An O atom (in OH; bonded to H, and to Si of the surface; accepting an H bond from O) of reacted O3 (split into OH (with H from the slab, on Si) and HO2 (with H from the slab, on Si)) on α-cristobalite-phase SiO2(101) with 4.9 surface Si-H species per nm² (adsorbed at an areal density of 0.61/nm²) was studied in r²SCAN on r²SCAN+rVV10 geometries (remark: other products may be lower), where its Bader charge on O in the ground state equals -1.47 e, its O Bader charge (core-hole state, incl. hole charge) equals -0.84 e and its Bader electron gain ΔN of the adsorbate in response to core ionization (overestimates the transferred charge) equals 0.18.